Computed values

formula	space group	theory	remark	highest Γ-point phonon frequency [cm⁻¹]
ScIrCoIn	No. 216	PET-OMat-S (machine-learned potential)	without LO-TO splitting	240
Pd8Si2P	C2/m	PET-OMat-S (machine-learned potential)	without LO-TO splitting	367
Mn$_2$Fe$_4$Co	No. 160	PET-OMat-S (machine-learned potential)	without LO-TO splitting	262
V4AuAlC2	P-6m2	PET-MAD-S 1.6 (machine-learned potential)	without LO-TO splitting	703